Calculated properties

zirconium gallium nitride (Zr2GaN) [P6_3/mmc], (10-10) face by r2SCAN meta-GGA -> WF 3.57 eV